## AuGa3Sr2Zn4 [P-4m2, tetragonal]
r²SCAN results
minimum Zn–Ga interatomic distance: 2.53 Å
minimum Au–Zn interatomic distance: 2.60 Å
minimum Sr–Zn interatomic distance: 3.36 Å

## Ba4CrNb3O12 [Im-3m, cubic]
r2SCAN+U results
2p orbital population per O atom (occupied states): 5.0
oxygen 2p band centre (filled states only, Fermi level at zero): -5.27 eV

## B6ReTb2 [Pbam, orthorhombic]
r²SCAN results
mean Bader basin volume V_Bader of Tb: 13.9 Å3
mean Bader basin volume V_Bader of Re: 15.4 Å3
mean Bader basin volume V_Bader of B: 9.2 Å3

## CoMgO6Si2 orthopyroxene
r2SCAN+U results
DOS effective mass m_d* of the conduction band: 19 m0
effective density of states in the conduction band at room temperature: 2.1e+21 cm⁻³
energy difference from the first conduction band to the next with the same spin: 0.00 eV
m_h*: 30 m0
hole DOS mass m_dh: 18 m0
hole effective density of states (Nv) at room temperature: 2e+21 cm⁻³

## GaLaNiZn2 [Imm2, orthorhombic]
r²SCAN results
product of resistivity and electron mean free path along the least favourable axis: 19.3 ×10⁻¹⁶ Ω m²

## GeNiO3 [Pmma, orthorhombic]
r2SCAN+U results
computed electronic band gap: 1.8 eV

## LiAg2SbCl6 [R3]
r²SCAN results
splitting of the top two valence bands: 0.00 eV

## PrNd2Pm3N6 [C2/m]
r²SCAN results
hole effective mass at 2° from the a* axis: 0.47 m0
effective mass of holes in the plane normal to that direction: 0.45 m0

## C2HfTe2Zr3 [P3m1, trigonal]
r²SCAN results
elastic stiffness constant C11: 258 GPa
elastic stiffness constant C12: 76.9 GPa
elastic stiffness constant C13: 87.6 GPa
elastic stiffness constant C33: 278 GPa
elastic stiffness constant C44: 112 GPa
elastic stiffness constant C14: 0.3 GPa

## Bi3CuO6 [P2/m, monoclinic]
r²SCAN results
elastic stiffness constant C46: -0.3 GPa

## CeLiO2 [P21/c, monoclinic]
r2SCAN+U results
hole effective density of states (Nv) at room temperature: 3.2e+21 cm⁻³
splitting between the top valence band and the next same-spin band: 0.00 eV
absolute energy difference between the majority- and minority-spin VBMs: 2.73 eV

## Ag4BaIn4 [P42/nmc, tetragonal]
r²SCAN results
mean atomic volume: 25 A^3/atom

## In3Ru [P42/mnm, tetragonal]
r²SCAN results
mean atomic volume: 22 A^3/atom

## BaMo3Te3 [P63/m, hexagonal]
r2SCAN+rVV10 results
mean Bader basin volume V_Bader of Ba: 27.2 Å3
mean Bader basin volume V_Bader of Mo: 15.6 Å3
mean Bader basin volume V_Bader of Te: 35.9 Å3

## tin tetrafluoride [I4/mmm, tetragonal]
HSE06 results
computed E_g^dir: 5.86 eV
computed electronic band gap E_g with SOC included: 5.67 eV
computed smallest same-k valence-to-conduction gap with SOC: 5.84 eV

## Al5Mn2V [I4/mmm, tetragonal]
r²SCAN results
total magnetic moment per atom: 0.6 μB per atom

## Ba3GeMgN4 [Pnna, orthorhombic]
r2SCAN shifted to the HSE06 gap results
computed energy difference ΔE (absorption onset minus band gap): 0.62 eV
threshold energy for direct absorption of 10 per micrometer: 3.33 eV
absorption coefficient at 589 nm from direct transitions: 0.00 per μm
photovoltaic efficiency limit of a 0.5 μm film from direct optical transitions: 4.5 %

## Nb2NiO10Te2 [P-1, triclinic]
r2SCAN+U results
total magnetic moment per atom: 0.0 μB per atom

## AmBr6Cs2Na [Fm-3m, cubic]
r2SCAN+rVV10 results
mean atomic volume: 36 A^3/atom

## Ca4S2Sb [Cmcm, orthorhombic]
r2SCAN+rVV10 results
interstitial electron count per f.u.: 0.34

## InAlF4 [I4/mcm]
r²SCAN results
hydrostatic pressure coefficient of the energy gap: -17.7 meV/GPa
computed band-gap deformation potential dE_g/d ln V: 0.97 eV
computed dE_g^dir/d ln V: 1.56 eV
bulk modulus B: 55.0 GPa

## ordered Ta0.5Nb0.5S2 [P-6m2, hexagonal]
r2SCAN+rVV10 results
reflectance at 450 nm: 32 %
reflectance at 550 nm: 28 %
reflectance at 633 nm: 28 %
reflectance at 650 nm: 28 %

## C14H13CuN3OS [P-1]
r2SCAN+rVV10 results
hole effective density of states (Nv) at room temperature: 1.7e+20 cm⁻³
splitting between the top valence band and the next same-spin band: 0.06 eV
absolute energy difference between the majority- and minority-spin VBMs: 0.07 eV

## Sr2ZnTe2F2 [P-4m2]
r2SCAN shifted to the HSE06 gap results
computed energy difference ΔE (absorption onset minus band gap): 0.17 eV
threshold energy for direct absorption of 10 per micrometer: 3.95 eV
absorption coefficient at 589 nm from direct transitions: 0.00 per μm
photovoltaic efficiency limit of a 0.5 μm film from direct optical transitions: 6.5 %